dialuminum tritelluride(10-11) surface (P61) | r2SCAN+rVV10 (remark: perhaps lowered by a distortion) | surface energy 0.6 J/m2
strontium scandium germanide (SrScGe) (I4/mmm), (001) surface plane | r2SCAN meta-GGA | surface energy 0.4 J/m2
AlGaSbAs(01-15) surface (R3m) | r2SCAN+rVV10 | surface energy 0.9 J/m2
strontium bismuth indium sulfide (Sr2BiInS5) (Cmc21), (010) surface plane | r2SCAN+rVV10 | surface energy 0.6 J/m2